Computed values

Crystal; Symmetry; Method; Remark; Result
In₂RhNiLa; P4/nmm, No. 129; DFT-r2SCAN; -; "colour CIELAB (L*) 80; colour CIELAB (a*) -3; colour CIELAB (b*) 7; colour CIELAB (C*) 8"
Ir₅CoTi₆; Cmmm, No. 65; DFT-r2SCAN; -; magnetic moment 0.00 μB/atom
Ga₂PdBr₄Cl₄; C2/m, No. 12; r2SCAN+rVV10; -; "electron density of states mass 10 m_e; effective density of conduction states at 300 K 8.1e+20 per cm³; distance to the next conduction band 2.32 eV; hole mass 12 m_e; hole density of states mass 16 m_e; effective density of valence states at 300 K 1.6e+21 per cm³"
TlCu2AsBr6; R-3; r2SCAN+rVV10; -; formation energy -0.45 eV/atom
C₁₁H₈BrN₃O₃; P2₁, No. 4; r2SCAN+rVV10; -; calculated least direct gap 2.26 eV
BeRaH₄; Ama2, No. 40; DFT-r2SCAN; -; "energy above hull 0.0 meV/atom; cohesive energy 2.85 eV/atom; density 4.56 g/cm³; formation energy with spin-orbit coupling -0.418 eV/atom"
UIClF; R3m, No. 160; r2SCAN+rVV10; -; electron effective mass 2.00 m_e
InAuPr; P6̄2m, No. 189; DFT-r2SCAN; -; "nearest neighbours (Au–In) 2.87 Å; nearest neighbours (Pr–Au) 3.17 Å"
Y₂CO; R3̄m, No. 166; DFT-r2SCAN; -; "permittivity at 633 nm (ε1) 6.8; permittivity at 633 nm (ε2) 6.4"
Rh4Pb5; Fmmm; DFT-r2SCAN; -; "interband ε2 (3 eV) 17; interband ε2 (5 eV) 8.8"
PdMg₃; P6₃/mmc, No. 194; DFT-r2SCAN; -; "shear modulus 19.5 GPa; Young's modulus 53.2 GPa; Poisson ratio 0.36; density 3.84 g/cm³; hydrostatic bulk modulus 63.7 GPa; universal anisotropy index 0.83"
M-dysprosium tantalate; -; DFT-HSE06; 4f levels left out; calculated band gap 5.74 eV
Ni₄TmP₂; P4₂/mnm, No. 136; DFT-r2SCAN; -; "unscreened plasma energy of free electrons 2.84 eV; least unscreened plasma energy over polarisations 2.63 eV; lowest plasmon 19.40 eV; plasmonic quality −ε1/ε2 at 633 nm 0.27; sunlight absorbed by an opaque piece 43 %; daylight through a 10 nm film 36 %"
Zn₁₇Pu₂; R3̄m, No. 166; DFT-r2SCAN; -; calculated band gap with spin-orbit coupling 0.00 eV
NaNi(CO3)(SO4); P21; r2SCAN+U; -; "nearest neighbours (C–O) 1.23 Å; nearest neighbours (S–O) 1.46 Å; nearest neighbours (Ni–O) 1.97 Å; nearest neighbours (Na–O) 2.26 Å"
Y₂SrTe₄; P2/m, No. 10; r2SCAN+rVV10; -; "shear modulus 22.3 GPa; Young's modulus 55.0 GPa; Poisson ratio 0.23; density 5.06 g/cm³; hydrostatic bulk modulus 34.1 GPa; universal anisotropy index 0.84"